crystal, space group, theory, B_0 (RPA) [GPa], measured
Sc7In3N2, "Cmmm, No. 65", the RPA on the bulk modulus (on r2SCAN's orbitals), 103, -
kesterite-type Cu2ZnSiTe4, -, the RPA on the bulk modulus (on r2SCAN's orbitals), 57.4, -
Th2Ni3P4, "P-4m2, No. 115", the RPA on the bulk modulus (on r2SCAN's orbitals), 159, -
Na3OBr, Pm-3m, the RPA on the bulk modulus (on PBEsol's orbitals), 35, bulk modulus = 58.6 GPa (cubic)
W2Si, Fddd, the RPA on the bulk modulus (on r2SCAN's orbitals), 292.8, -
Zr6PdZn, Pm-3, the RPA on the bulk modulus (on r2SCAN's orbitals), 110.2, -
HfNb2Mo, "F-43m, No. 216", the RPA on the bulk modulus (on r2SCAN's orbitals), 170, -
HfTaNb14, "Cmmm, No. 65", the RPA on the bulk modulus (on r2SCAN's orbitals), 169, -
Sc6SbSe5, C2/m, the RPA on the bulk modulus (on r2SCAN's orbitals), 83.7, -